{"compound": "MnBe15Sn16P32", "space_group": "#81", "method": "r2SCAN", "remark": "the magnetic order is undecided", "magnetization M [μB/atom]": 0.08}
{"compound": "Ag2ZnSnTeSe3", "space_group": "#8", "method": "r2SCAN+rVV10", "magnetization M [μB/atom]": 0.00}
{"compound": "Ag8FeSb7S8", "space_group": "#8", "method": "r2SCAN+rVV10", "remark": "the magnetic order is undecided", "magnetization M [μB/atom]": 0.13}
{"compound": "WAl12", "space_group": "#204", "method": "revTPSS", "magnetization M [μB/atom]": 0.00}
{"compound": "ZrTi12Sn3O32", "space_group": "#5", "method": "r2SCANh", "magnetization M [μB/atom]": 0.00}
{"compound": "BaScCl5", "space_group": "#15", "method": "r2SCAN", "magnetization M [μB/atom]": 0.00}
{"compound": "V2TeO6", "space_group": "P42/mnm", "method": "HSE06", "magnetization M [μB/atom]": 0.00}
{"compound": "Sr3Pd4In4", "space_group": "#217", "method": "r2SCAN", "magnetization M [μB/atom]": 0.00}
{"compound": "Hf2CoIn", "space_group": "#12", "method": "r2SCAN+rVV10", "magnetization M [μB/atom]": 0.00}
{"compound": "K6ZnS4", "space_group": "P63mc", "method": "r2SCAN+rVV10", "magnetization M [μB/atom]": 0.00}
{"compound": "Ho2Ir2Zn", "space_group": "#71", "method": "r2SCAN", "remark": "4f moments left out", "magnetization M [μB/atom]": 0.00}
{"compound": "ZrCuAu", "space_group": "#107", "method": "r2SCAN", "remark": "the magnetic order is undecided", "magnetization M [μB/atom]": 0.12}